DFT results

When monoclinic Co2Lu2Y2Mg3 in No. 10 is calculated with OFR2 (remark: doubtful: it includes the strain energy of another functional's geometry), the formation energy per atom is -0.13 eV per atom. We ran GGA-PBEsol on MgAgCu2 in I4/mmm and found that its softest optical mode frequency at q = 0 (negative if unstable) is 133.9 cm^-1.